Simulation summary

When Be6HgH12 [R-3] is calculated with DFT-r2SCAN, the theoretical band-gap energy is 4.30 eV. When the (11-23) surface plane of ZrGa2 [P6_3/mmc] is calculated with DFT-r2SCAN, the E_surf is 1.47 J m⁻². We ran r²SCAN+rVV10 on Ag2AlF5 [Immm] and found that its mean atomic volume is 12.7 A^3/atom. We ran DFT-r2SCAN on Fe8AuAl [Pmma] and found that its magnetic moment per atom is 2.09 μ_B/atom. We ran r²SCAN, harmonic on La2Sn2O7 [Fd-3m] and found that its lowest optical phonon frequency ω_opt(Γ) in r2SCAN (< 0 if imaginary) is 68 cm^-1, its highest q = 0 phonon frequency from the analytic part of the r2SCAN dynamical matrix is 686 cm^-1, its r2SCAN minimum phonon frequency ω_min over cell-doubling modes (< 0 if imaginary) is 70 cm^-1, its largest imaginary phonon frequency (r2SCAN, given as negative, 0 if none) is 0 cm^-1, its max. phonon freq. (r2SCAN) is 703 cm^-1 and its centre of gravity of the r²SCAN vibrational density of states is 324 cm^-1. We ran DFT-HSE06 on FeTaO4 [I4_1md] and found that its magnetic moment per atom is 0.00 μ_B/atom. When ThRu3 [Cmcm] is calculated with DFT-r2SCAN, the mean atomic volume is 18.1 A^3/atom. When Li2Ba2AsP [Pmmn] is calculated with DFT-HSE06, the theoretical band-gap energy is 1.61 eV. When Sc2Mo3O12 [Ia-3d] is calculated with DFT-r2SCAN, the magnetic moment per atom is 0.00 μ_B/atom. We ran DFT-r2SCAN on NiBe3Zn2 [R-3m] and found that its mass density is 5.93 g cm⁻³, its energy relative to competing phases is 29 meV per atom, its cohesion energy is 3.36 eV/atom and its DOS(EF) is 0.23 per eV per atom. When the (110) surface plane of Li23N8H [Pmn2_1] is calculated with DFT-r2SCAN, the E_surf is 0.94 J m⁻². We ran DFT-r2SCAN on Sc2W7 [I4/mmm] and found that its mass density is 14.48 g cm⁻³, its energy relative to competing phases is 69 meV per atom, its cohesion energy is 7.02 eV/atom and its DOS(EF) is 0.38 per eV per atom. We ran DD-r²SCANH with spin-orbit coupling on Ba2Sr2Ga2TiTeO12 [R-3m] and found that its DD-r2SCANH minimum direct gap minus fundamental gap is 0.00 eV. When Pb3CdRu4O14 [C2] is calculated with DFT-r2SCAN, the bulk modulus K is 137 GPa. We ran DFT-r2SCAN on CsYSc2Te4 [R3m] and found that its enthalpy of formation is -1.47 eV/atom. We ran RPBE on the (001) surface plane of SnIr2Te2S [P2_1/c] and found that its energy of carbon adsorption with the revised Perdew–Burke–Ernzerhof (RPBE) functional is 3.43 eV. We ran DFT-r2SCAN on Mg2WO5 [Cmcm] and found that its G-modulus is 63 GPa and its elastic modulus is 163 GPa. We ran DFT-r2SCAN on Sc2BiSb [R-3m] and found that its G-modulus is 38 GPa and its elastic modulus is 96 GPa. When NaAuIn3Sn [Cmcm] is calculated with DFT-r2SCAN, the enthalpy of formation is -0.24 eV/atom. Measurements on Cr5O12 (Pbcn) find a formation enthalpy of -2888.9 kJ/mol (298 K). We ran r²SCAN+U on Cr5O12 [P213] and found that its enthalpy of formation is -1.83 eV/atom. When SnV(BO3)2 [R-3] is calculated with DFT-r2SCAN, the maximum local magnetic moment is 2.28 Bohr magnetons, the saturation magnetization is 0.00 T and the energy of the lowest non-ferromagnetic order relative to the ferromagnetic state is -3 meV per magnetic atom. When Fe2Ga3 [P-3m1] is calculated with DFT-r2SCAN, the mass density is 7.24 g cm⁻³, the energy relative to competing phases is 9 meV per atom, the cohesion energy is 3.67 eV/atom and the DOS(EF) is 0.30 per eV per atom. When LuCuO2 [R-3m] is calculated with DFT-r2SCAN, the mass density is 7.76 g cm⁻³, the energy relative to competing phases is 31 meV per atom and the cohesion energy is 6.05 eV/atom. When the (121) surface plane of BaCu2Si [Pmmn] is calculated with DFT-r2SCAN, the work function Φ is 2.68 eV. When the (310) surface of Pd6SiSb [Pmc21] is calculated with DFT-r2SCAN, the E_surf is 1.25 J m⁻². When BiCuO2 [P21/m] is calculated with DFT-HSE06, the enthalpy of formation is -0.87 eV/atom. When ScHfN2 [P6_3/mmc] is calculated with DFT-r2SCAN, the mass density is 9.12 g cm⁻³, the energy relative to competing phases is 78 meV per atom, the cohesion energy is 7.03 eV/atom and the DOS(EF) is 0.33 per eV per atom. We ran r²SCAN+U on W7O16 [Imm2] and found that its bulk modulus K is 196 GPa. We ran DFT-HSE06 on K3AgMg4(AsO4)4·4H2O [P1] and found that its magnetic moment per atom is 0.00 μ_B/atom. We ran the study of adsorption in HSE06 (starting from r²SCAN's structures) on the (0001) surface plane of Sn5Ta4O15 [P-3m1] (slab: large) and found that its adsorption energy E_ads of OH calculated with the HSE06 hybrid functional is 1.60 eV. We ran RPBE on the (001) surface plane of TaAgAl [P4/nmm] and found that its energy of oxygen adsorption with the revised Perdew–Burke–Ernzerhof (RPBE) functional is 1.53 eV. We ran DFT-r2SCAN on Mg4InGa7Te16 [P-4] and found that its enthalpy of formation is -0.60 eV/atom.